Computed values

Within ωB97M-V/SMD//B3LYP-D4, the splitting of the silicon model compound SiH₂(SiH₃)-SiH₃ at the Si-Si bond by the F⁻ anion in water (1 further explicit water, etchant at 1 mol/L, associative path) (remark: this method missed its lab check; the change with temperature is unreliable; rough, as its top isn't a saddle; with so few waters the separated reactants lie too high, so the etchant seems too reactive) is found to have an activation free energy at 80 °C (largest rise from the reactants or any earlier minimum) of 63.5 kJ/mol and a per-bond log10 TST rate (rate in s⁻¹) for 1 M etchant at T = 80 °C of 3.5. the aqueous cleavage of the Si-Ge bond of SiH2(GeH3)-GeH3 (a cluster model of SiGe) by water (helped by ethylenediamine) (3 further explicit waters, etchant at 1 mol/L, associative path) was studied in ωB97M-V/SMD//B3LYP-D4 (remark: this method missed its lab check; the change with temperature is unreliable; ωB97M-V's barriers for Ge and SiGe are far above those from measured etch rates), where its activation free energy at 80 °C (largest rise from the reactants or any earlier minimum) equals 79.8 kJ/mol and its per-bond log10 TST rate (rate in s⁻¹) for 1 M etchant at T = 80 °C equals 1.1. the Si-C bond-breaking step in wet etching of low-k SiCOH (modeled by the SiF₃-CH₃ cluster) by aqueous HF₂⁻ (plus 2 explicit H2O, etchant conc. 1 M, proceeding associatively) was studied in ωB97M-V/SMD//B3LYP-D4 (remark: this method missed its lab check; the change with temperature is unreliable), where its activation free energy at 80 °C (largest rise from the reactants or any earlier minimum) equals 125.7 kJ/mol and its per-bond log10 TST rate (rate in s⁻¹) for 1 M etchant at T = 80 °C equals -5.7. Within ωB97M-V/SMD//B3LYP-D4, the aqueous oxidation of the Si-Si bond of SiH(OSiH3)2-SiH3 (a cluster model of silicon's native oxide) by H2O2 (multistep oxidation in 1 M etchant with 3 extra explicit solvent waters) (remark: this method missed its lab check; the change with temperature is unreliable) is found to have an activation free energy at 80 °C (largest rise from the reactants or any earlier minimum) of 119.1 kJ/mol and a per-bond log10 TST rate (rate in s⁻¹) for 1 M etchant at T = 80 °C of -4.7. Within ωB97M-V/SMD//B3LYP-D4, the reaction in which ClO⁻ in water oxidizes the silicon–silicon bond of the Si model cluster Si(SiH₃)₂(OH)-SiH₃ (multistep oxidation in 1 M etchant with 3 extra explicit solvent waters) (remark: this method missed its lab check; the change with temperature is unreliable) is found to have an activation free energy at 80 °C (largest rise from the reactants or any earlier minimum) of 56.5 kJ/mol and a per-bond log10 TST rate (rate in s⁻¹) for 1 M etchant at T = 80 °C of 4.5. Si-Si scission by HF(aq) (Si model cluster: SiH₂(OH)-SiH₃) (plus 3 explicit H2O, etchant conc. 1 M, proceeding associatively) was studied in ωB97M-V/SMD//B3LYP-D4 (remark: this method missed its lab check; the change with temperature is unreliable), where its activation free energy at 80 °C (largest rise from the reactants or any earlier minimum) equals 91.6 kJ/mol and its per-bond log10 TST rate (rate in s⁻¹) for 1 M etchant at T = 80 °C equals -0.7. the aqueous cleavage of the Si-O bond of SiF2-O in the ring SiF2O(SiH2O)2 (a cluster model of strained SiO2) by water (helped by H3PO4) (plus 3 explicit H2O, etchant conc. 1 M, proceeding associatively) was studied in ωB97M-V/SMD//B3LYP-D4 (remark: this method missed its lab check; the change with temperature is unreliable), where its activation free energy at 80 °C (largest rise from the reactants or any earlier minimum) equals 61.6 kJ/mol, its per-bond log10 TST rate (rate in s⁻¹) for 1 M etchant at T = 80 °C equals 3.8, its activation free energy at 160 °C (largest rise from the reactants or any earlier minimum) equals 78.6 kJ/mol and its per-bond log10 TST rate (rate in s⁻¹) for 1 M etchant at T = 160 °C equals 3.5. hydrolysis of the In–P bond in the InP cluster model InCl₂(H₂O)-PH₂ by H2O in aqueous solution (model with 3 extra explicit waters, bond hydrolysis in pure water) was studied in ωB97M-V/SMD//B3LYP-D4 (remark: this method missed its lab check; the change with temperature is unreliable; the metal has fewer neighbors than in many solids, so may react far more easily than its film; the metal may hold too few waters; ωB97M-V's barriers on metals are below measured ones), where its activation free energy at 80 °C (largest rise from the reactants or any earlier minimum) equals 95.8 kJ/mol, its common logarithm of the transition-state theory (TST) rate per bond per second in pure water at 80 °C equals -1.3, its activation free energy at 160 °C (largest rise from the reactants or any earlier minimum) equals 110.3 kJ/mol and its common logarithm of the transition-state theory (TST) rate per bond per second in pure water at 160 °C equals -0.3. Si–F bond scission via acid hydrolysis with H₃O⁺(aq) in the post-halogen-etch silicon model cluster SiH(SiH₃)₂–F (plus 3 explicit H2O, etchant conc. 1 M, proceeding associatively) was studied in ωB97M-V/SMD//B3LYP-D4 (remark: this method missed its lab check; the change with temperature is unreliable; probably too high, as the hydronium must stay beside the bond), where its activation free energy at 80 °C (largest rise from the reactants or any earlier minimum) equals 98.4 kJ/mol, its per-bond log10 TST rate (rate in s⁻¹) for 1 M etchant at T = 80 °C equals -1.7, its activation free energy at 160 °C (largest rise from the reactants or any earlier minimum) equals 114.6 kJ/mol and its per-bond log10 TST rate (rate in s⁻¹) for 1 M etchant at T = 160 °C equals -0.9. Within ωB97M-V/SMD//B3LYP-D4, aqueous-phase, H₂PO₄⁻-mediated Si–N hydrolysis of the SiN_x cluster model Si(NH₂)₂F-NHSiH₃ (plus 3 explicit H2O, etchant conc. 1 M, proceeding associatively) (remark: this method missed its lab check; the change with temperature is unreliable; ωB97M-V's Si-N barriers are far below those from measured etch rates) is found to have an activation free energy at 80 °C (largest rise from the reactants or any earlier minimum) of 49.0 kJ/mol, a per-bond log10 TST rate (rate in s⁻¹) for 1 M etchant at T = 80 °C of 5.6, an activation free energy at 160 °C (largest rise from the reactants or any earlier minimum) of 65.3 kJ/mol and a per-bond log10 TST rate (rate in s⁻¹) for 1 M etchant at T = 160 °C of 5.1. Within ωB97M-V/SMD//B3LYP-D4, the aqueous cleavage of the Si-O bond of SiF2-O in the ring SiF2O(SiH2O)3 (a cluster model of SiO2) by water (helped by H3PO4) (plus 3 explicit H2O, etchant conc. 1 M, proceeding associatively) (remark: this method missed its lab check; the change with temperature is unreliable) is found to have an activation free energy at 80 °C (largest rise from the reactants or any earlier minimum) of 66.5 kJ/mol, a per-bond log10 TST rate (rate in s⁻¹) for 1 M etchant at T = 80 °C of 3.0, an activation free energy at 160 °C (largest rise from the reactants or any earlier minimum) of 85.4 kJ/mol and a per-bond log10 TST rate (rate in s⁻¹) for 1 M etchant at T = 160 °C of 2.7. Within ωB97M-V/SMD//B3LYP-D4, acid-mediated (H₃O⁺) hydrolytic scission of the Si–O bond in aqueous Si(OH)₃-OZr(OH)₃ (a molecular model of zirconium silicate) (plus 3 explicit H2O, etchant conc. 1 M, proceeding associatively) (remark: this method missed its lab check; the change with temperature is unreliable; the metal has fewer neighbors than in many solids, so may react far more easily than its film; the metal may hold too few waters; forms with a further bridge, which can be much lower, were left out) is found to have an activation free energy at 80 °C (largest rise from the reactants or any earlier minimum) of 77.1 kJ/mol, a per-bond log10 TST rate (rate in s⁻¹) for 1 M etchant at T = 80 °C of 1.5, an activation free energy at 160 °C (largest rise from the reactants or any earlier minimum) of 79.7 kJ/mol and a per-bond log10 TST rate (rate in s⁻¹) for 1 M etchant at T = 160 °C of 3.3.